Calculated properties

1. rutile GeO2 (space group P42/mnm, tetragonal), +2% biaxial strain parallel to (100), zero out-of-plane strain: rigid-ion Morse (force field) strain energy Es 15.35 meV atom⁻¹, mean in-plane stress σ∥ (positive = tensile) 12.53 GPa
2. Pb2LaNbO6 (space group Fm-3m, cubic), fixed Ba2LaNbO6 cell: HSE06@PBE calculated bandgap energy 2.87 eV